Calculated properties

formula	case	theory	remark	result
otherwise H-terminated Si(001)-2×1	band of the Ge-Si stretch of SiH3 bonded to Ge (mixed with the motion of the slab's own bonds; one mode per cell) at the reacting site after the step SiH3Cl(g) → SiH3* + Cl* (at neighbouring atoms of two dimers in one row (bare Ge and bare Ge)), simulation cell of 2.4 nm²	PBEsol	the product may have lower forms	harmonic wavenumber 342 cm-1
SiO2(101) (α-cristobalite, 4.9 single silanols/nm²)	band of the twist of CH2 bonded to C and N (mixed with the wag of CH2 bonded to C and N; the higher in wavenumber of 2 such; 2 modes per cell) at the reacting site after the step O-H* + Hf(NEtMe)4 → O-Hf(NEtMe)3* + HNEtMe, simulation cell of 1.6 nm²	r2SCAN+rVV10	such values missed their lab check in r2SCAN+rVV10; the product may have lower forms	harmonic wavenumber (intensity-weighted mean) 1331 cm-1